Calculated properties

Within r2SCAN, a suspended (111)-oriented film, 1.83 nm in thickness, of cubic NTi in #225 (15 atomic layers, both faces Ti-terminated) (remark: magnetic here, unlike the bulk, perhaps spuriously) is found to have a relaxed interlayer spacing (layers 1 and 2 from the top) of 1.125 Å, a relaxed interlayer spacing (layers 2 and 3 from the top) of 1.221 Å and a relaxed interlayer spacing (layers 3 and 4 from the top) of 1.251 Å.

Within r2SCAN, a suspended (100)-oriented film, 0.69 nm in thickness, of tetragonal AsTa in #109 (4 atomic layers) is found to have a relaxed interlayer spacing (layers 1 and 2 from the top) of 1.645 Å, a relaxed interlayer spacing (layers 2 and 3 from the top) of 1.827 Å and a relaxed interlayer spacing (layers 3 and 4 from the top) of 1.645 Å.

Within r2SCAN, a suspended (001)-oriented film, 1.77 nm in thickness, of tetragonal AsNb in #109 (12 atomic layers, unlike faces with the top one Nb-terminated) (remark: magnetic here, unlike the bulk, perhaps spuriously) is found to have a relaxed interlayer spacing (layers 1 and 2 from the top) of 0.765 Å, a relaxed interlayer spacing (layers 2 and 3 from the top) of 2.010 Å and a relaxed interlayer spacing (layers 3 and 4 from the top) of 0.983 Å.

Within r2SCAN, a suspended (0001)-oriented film, 3.98 nm in thickness, of hexagonal MoP in #187 (25 atomic layers, both faces Mo-terminated) is found to have a relaxed interlayer spacing (layers 1 and 2 from the top) of 1.393 Å, a relaxed interlayer spacing (layers 2 and 3 from the top) of 1.686 Å and a relaxed interlayer spacing (layers 3 and 4 from the top) of 1.575 Å.